Simulation summary

| formula | case | functional | mean length of the O-W bonds to the surface [Å] | mean length of the C-W bonds to the surface [Å] | mean Bader charge of a molecule's largest adsorbed fragment [e] | change in the cell's dipole moment from the uninhibited surface (positive if its positive end points outward) [e Å] |
|---|---|---|---|---|---|---|
| clean W(110) | full inhibitor layer of benzoic acid (bound by PhCOOH → C7H5O2* + ½ H2), supercell area 1.48 nm², surface density 2.0 molecules per nm² | r2SCAN+rVV10 | 2.04 | 2.44 | -2.21 | 0.66 |